First-principles data

Crystal & System & Theory & Remark & E$_{c}$ (intrinsic, max. path slope, forward) [MV/cm] & Ideal coercive field from the steepest point of the switching energy profile, backward [MV/cm] \\
\hline
polar orthorhombic (Pca21) HfO$_{2}$ with Y on 6.25% of the cation sites and W on 3.12% of the cation sites & zero stress, single Hf$_{29}$Y$_{2}$WO$_{64}$ SQS cell, homogeneous polarization switching with polar and spacer layers interchanged & r2SCAN+rVV10 & this method missed its lab check; another path to the same state is lower; real films switch at far lower fields & 13.9 & 14.7 \\
Y-doped polar orthorhombic HfO$_{2}$ (Pca2₁) with Y on 6.25% of cation sites and charge-compensating vacancies on 1.56% of O sites & (001) film, +3% biaxial strain, Hf$_{30}$Y$_{2}$O$_{63}$ SQS cell, homogeneous polarization switching via Pbcm with O crossing the cation planes & DFT (LDA) & the same calculation in r2SCAN+rVV10 missed its lab check; real films switch at far lower fields & 16.9 & 16.1 \\